zinc blende BeO with Mg on 4.17% of the cation sites, stress-free, one quasi-random Be46Mg2O48 cell by r²SCAN+rVV10 => average effective coordination number of Be 4.0, mean bond length at Be sites 1.647 Å, average effective coordination number of Mg 4.0, mean bond length at Mg sites 1.865 Å, average effective coordination number of O 3.9, mean bond length at O sites 1.650 Å